According to r2SCAN molecular dynamics, one impact of a neutral 4 eV Xe atom on clean Pt(111) surface (projectile launched 45° from the normal, aimed to miss one top-layer platinum atom by 1.09 Å and another by 1.00 Å, 0 K substrate, depths taken from the highest host atom, negative above it) (remark: one trajectory, not a mean) has a slab kinetic energy at 148.6 fs of 0.39 eV, a slab kinetic energy at 178.6 fs of 0.99 eV, a slab kinetic energy at 214.6 fs of 0.58 eV, a slab kinetic energy at 250.6 fs of 0.58 eV, a slab kinetic energy at 322.6 fs of 0.80 eV and a slab kinetic energy at 358.6 fs of 0.89 eV.